ordered CuSe₀.₅S₀.₅ (space group No. 122) by r²SCAN → visible transmittance T_vis at a film thickness of 10 nm 87 %, hyperbolic bandwidth 0.00 eV, average interband ε₂ between 800 and 2500 nm 11